Calculated properties

- Co (Fm-3m), in shear on (111) along [11-2], other stresses relaxed: GGA-PBEsol (remark: not checked against measurements; in PBEsol an instability sets in before the peak) engineering shear strain γm corresponding to the stress maximum 15.7 %